Computed values

Q: What does r2SCAN+U+rVV10 give for monoclinic KPbTiCl6 (Cc)?
A: The Ti spin moment magnitude (with SOC) is 0.82 Bohr magnetons and the total spin magnetic moment with spin-orbit coupling is 1.00 μB per formula unit.

Q: What does r2SCAN give for monoclinic Ca2InIrO6 (P21/c)?
A: The Ir spin moment magnitude (with SOC) is 0.71 Bohr magnetons.